First-principles data

- In₅As₃Se₃ (space group Cm, #8), start: r²SCAN, carriers: holes: G₀W₀@r2SCAN, with spin-orbit coupling where it matters, averaged at 300 K, over all directions mean hole mass by G0W0 0.379 mₑ
- CdBi₄O₉ (space group P2/c, #13): r²SCAN volume 14.7 Å³ per atom
- α-AlLiO₂, temperature: 300, mass of: Li, mass: 1.0: Boltzmann equation in r2SCAN, with Li's mass set to 1 mean lattice thermal conductivity at 300 K by the Boltzmann equation in r2SCAN, with one element's mass changed 51.15 W/(m K), lattice thermal conductivity in its best direction at 300 K by the Boltzmann equation in r2SCAN, with one element's mass changed 64.36 W/(m K), lattice thermal conductivity in its worst direction at 300 K by the Boltzmann equation in r2SCAN, with one element's mass changed 24.71 W/(m K), ratio of the best direction's lattice thermal conductivity to the worst's at 300 K by the Boltzmann equation in r2SCAN, with one element's mass changed 2.60, mean lattice thermal conductivity with one isotope of each element at 300 K by the Boltzmann equation in r2SCAN, with one element's mass changed 51.28 W/(m K), mean width of the phonons, as a share of their frequency, at 300 K by the Boltzmann equation in r2SCAN, with one element's mass changed 0.90 %
- ScAsO₃ (space group Pnma, #62), temperature: 300: r²SCAN lattice thermal conductivity in its best direction at 300 K by the Boltzmann equation in r2SCAN 7.55 W/(m K), mean lattice thermal conductivity with one isotope of each element at 300 K by the Boltzmann equation in r2SCAN 6.63 W/(m K), share of the heat-carrying phonons' scattering that is by four-phonon collisions at 300 K by the Boltzmann equation in r2SCAN 3.2 %, free path beyond which half of the heat is carried at 300 K by the Boltzmann equation in r2SCAN 29.1 nm, lattice thermal conductivity along a at 300 K by the Boltzmann equation in r2SCAN 6.29 W/(m K), lattice thermal conductivity along b at 300 K by the Boltzmann equation in r2SCAN 7.55 W/(m K)
- ordered MoSe₀.₅S₁.₅ (space group P3m1, #156): r2SCAN+rVV10 lattice thermal conductivity in its best direction at 300 K by the Boltzmann equation in r2SCAN 82.01 W/(m K), rise in the lattice thermal conductivity in r2SCAN with dispersion forces at 300 K with one isotope of each element 16.1 %
- CaGeO₃ perovskite (space group Pnma, #62): r2SCAN+rVV10 shear modulus 118 GPa, Young's modulus 297 GPa [experiment: shear modulus = 109 GPa (perovskite, isotropic aggregate value)]
- δ-LiV2O5 (space group Cmcm): HSE06+D3 calculated band gap 1.95 eV
- CuNbGe (112) surface (space group Pnma, #62): r²SCAN surface energy 1.71 J/m²
- TeI₃Cl (010) surface (space group Pmn2₁, #31): r2SCAN+rVV10 surface energy 0.09 J/m²
- YBO3 (space group R-3c): G₀W₀@r2SCAN complexity factor of the holes by G0W0 4.8, hole mass by G0W0, in the lightest direction 1.88 mₑ, hole mass by G0W0, in the heaviest direction 3.78 mₑ, assured complexity factor of the holes by G0W0 4.8, assured density-of-states mass of the holes by G0W0 5.63 mₑ
- Sc3MgAu4 (space group Im-3m), (321) surface: r2SCAN+rVV10 surface energy 1.46 J/m²
- La3RhSe2 (space group C2/m), spin-orbit: if heavy: r2SCAN with the coupling to phonons Sommerfeld coefficient γ in r2SCAN, with any correction for spin-orbit coupling 13.01 mJ/(mol K²)
- CdMg₂Se₃ (space group Cc, #9): AMSET (on r2SCAN's bands) mobility of electrons in the photodiode 168.5 cm²/(V s), mobility of holes in the photodiode 12.1 cm²/(V s)
- SnPt₂ (001) surface (space group I4/mmm, #139): r²SCAN work function 4.69 eV
- Sc₃AsS₂ (space group Immm, #71): r²SCAN net magnetic moment 0.00 μB per atom
- GaCo₄Mn₂Ge (space group R3̄m, #166): phonons alone in PBEsol, with the spins held in order, at 300 K phonon-limited resistivity at 300 K 21.90 μΩ cm